crystal & space group & case & theory & calculated band gap [eV] \\
\hline
hafnium zirconium molybdenum nitride (Hf$_{2}$ZrMoN$_{4}$) & P3m1, #156 & pressure: 2.5 GPa & DFT-PBEsol & 0.00 \\